First-principles data

According to r2SCAN+rVV10, orthorhombic IrAsO5 [P21212, #18] has a calculated density of 8.04 g/cm3, a signed distance to the hull of all other phases (positive above) of 61 meV per atom, a cohesive energy per atom of 4.56 eV per atom and a density of states at the Fermi level of 0.23 per eV per atom.
According to r²SCAN, tetragonal Cr2SmSi2 [I4/mmm, #139] has a shear modulus of elasticity of 71 GPa and a tensile modulus of 173 GPa.
According to HSE06, B28C3 [P1] has a calculated energy band gap of 2.31 eV.
At the r²SCAN level, hexagonal NbTi2Zr [P6/mmm, #191] shows a calculated density of 6.05 g/cm3, a signed distance to the hull of all other phases (positive above) of 106 meV per atom, a cohesive energy per atom of 5.27 eV per atom and a density of states at the Fermi level of 1.01 per eV per atom.
According to r²SCAN, PaTiN3 [Pnma] has a mean atomic volume of 11.8 Å³/atom.
According to r2SCAN+U, NiFe2SiO6 [Cmme] has a magnetization M of 0.00 μB/atom.
According to r²SCAN, monoclinic Ga4Pd7Co [P21/m, #11] has a shear modulus of elasticity of 52 GPa and a tensile modulus of 140 GPa.
At the r2SCAN+U+rVV10 level, orthorhombic Sc2NiSbO6 [I212121, #24] shows an E_f of -2.60 eV per atom.